Simulation summary

K3SbTe3 (#198) was studied in r²SCAN, where its theoretical density equals 3.61 g/cc, its energy relative to competing phases equals -72 meV atom⁻¹ and its cohesive energy (E_coh) equals 2.65 eV/atom.
Within r²SCAN, Sc4SiTe3 (#166) is found to have an electrical resistivity of a square nanowire 8 nm wide at 300 K (r2SCAN) of 72.8 uOhm cm.
W2AlSi3 (P4mm) was studied in r²SCAN, where its bulk modulus K equals 217 GPa.
Zn5SeS4 (I-4) was studied in HSE06, where its calculated smallest direct band-gap energy E_g,dir equals 3.06 eV, its theoretical density equals 4.31 g/cc and its energy relative to competing phases equals 5 meV atom⁻¹.
CuBe2GaS4 (#121) was studied in r²SCAN, where its theoretical density equals 3.53 g/cc, its energy relative to competing phases equals 27 meV atom⁻¹ and its cohesive energy (E_coh) equals 4.20 eV/atom.
The (001) surface plane of Ca2Sc2Sn2O (#139) was studied in r²SCAN, where its surface energy σ equals 0.47 J m⁻².
FeSiB (#63) was studied in r²SCAN, where its second-largest principal plasma energy ħω_p as a fraction of the largest equals 0.96, its solar absorptance of a flat surface equals 46 %, its visible light transmission (VLT) at 200 nm film thickness equals 0.00 %, its localised surface plasmon Q factor (−ε_1/ε_2) for 555 nm light equals 0.00, its power reflection coefficient at 555 nm equals 44 % and its difference in %R between polarizations (λ = 555 nm) equals 5 points.
Within r2SCAN with the gap of HSE06, with independent particles, Zn3In2Se6 (#146) is found to have a largest principal refractive index at 1550 nm of 2.57.
Within r²SCAN, ScHf3 (#63) is found to have a cell volume per atom of 22.7 Å3/atom.
Within HSE06, Cu3NbTe2Se2 (#35) is found to have a calculated energy gap of 1.64 eV.
Within r²SCAN, Cu2MgSiSe2S2 (Pmn21) is found to have a static dielectric constant κ of 8.6.
Within r²SCAN, Cr3Rh7 (Amm2) (remark: the magnetic order is undecided) is found to have a largest site-resolved magnetic moment of 2.58 μB, a J_s of 0.11 T, an abs((N_↑ − N_↓)/(N_↑ + N_↓)) at E_F of 2 % and a lowest energy among non-FM spin configurations, referenced to FM of -81 meV per magnetic atom.
Within r²SCAN, ZnAlAsSe (#160) is found to have an E_form of -0.74 eV/atom.
ErZn2 (#74) was studied in r²SCAN, where its bulk modulus K equals 78 GPa.
Within r2SCAN+U, with independent particles, A-site-ordered perovskite NdCu3Fe4O12 (gap: own, wavelength: 248, period: 100, width: 30, height: 150) is found to have a film refractive index at 248 nm of 1.20 and an imaginary part of the film's refractive index at 248 nm of 1.55.
CuMn4GaS8 (#216) (temperature: 300) was studied in Boltzmann equation in PET-OMat, on a structure that the potential relaxed and DFT didn't, where its relative coherence contribution to the lattice thermal conductivity at 300 K (BTE, machine-learned potential) equals 3.00 %, its relative contribution of four-phonon processes to the scattering of heat-carrying modes at 300 K, from the Boltzmann transport equation with a machine-learned potential equals 4.0 %, its thermal-conductivity-weighted median phonon mean free path at 300 K from the BTE with a machine-learning interatomic potential equals 100.4 nm, its MLIP lattice thermal conductivity in the a direction at 300 K from the phonon BTE equals 9.50 W/(m·K), its b-axis lattice thermal conductivity at 300 K (machine-learned interatomic potential, phonon BTE) equals 9.50 W/(m·K) and its c-axis lattice thermal conductivity at 300 K from the Boltzmann transport equation with a machine-learned potential equals 9.50 W/(m·K).
Within r²SCAN, Ag2MnSiS4 (#82) (remark: without LO-TO splitting) is found to have a highest phonon wavenumber at q = 0 (without LO–TO splitting) of 492 cm⁻¹.
Within r2SCAN, harmonic, Sr6CdHf(BO3)6 (#148) (element: Sr) is found to have a lowest zone-center optical phonon frequency from r2SCAN (imaginary modes shown as negative) of 81 cm⁻¹, a highest Γ-point phonon frequency without LO-TO splitting (r2SCAN) of 1339 cm⁻¹, a lowest phonon frequency at cell-doubling wave vectors from r2SCAN (negative values denote imaginary modes) of 55 cm⁻¹, a r2SCAN imaginary soft-mode frequency (most negative value, 0 if none) of 0 cm⁻¹, a max. phonon freq. (r2SCAN) of 1372 cm⁻¹ and a centre of gravity of the r²SCAN vibrational density of states of 463 cm⁻¹.
Within r2SCAN+rVV10, ZnGaAsS (#160) is found to have a pressure coefficient of the mean refractive index of -9.89 10⁻³ per GPa, a maximum stress-optic coefficient of 18.54 per TPa, a maximum acousto-optic figure of merit M_2 for longitudinal waves of 21.04 10⁻¹⁵ s³/kg and a Brillouin figure (n⁷p²/ρv)_max of 173 10⁻⁹ m² s/kg.
Within PBEsol, with the gap widened to HSE06's, AgZn2BO4 (I-42m) is found to have an electronic part of the relative permittivity after widening the bandgap to that of HSE06 of 4.1 and a total (electronic + ionic) dielectric constant with the gap shifted to that of HSE06 of 10.6.
scheelite-type LaAsO4 was studied in r²SCAN, where its cell volume per atom equals 13.3 Å3/atom.
Within HSE06, ZrSnO4 (P2/c) is found to have a calculated smallest direct band-gap energy E_g,dir of 5.41 eV.
Nb2BN (Cmcm) was studied in isotropic Eliashberg theory in r2SCAN, where its superconducting critical temperature T_c (isotropic Migdal–Eliashberg, r2SCAN) equals 3.4 K.
Within vdW-DF-cx, Ca7Sb3O2 (#139) is found to have a total magnetic moment per atom of 0.00 μB/atom.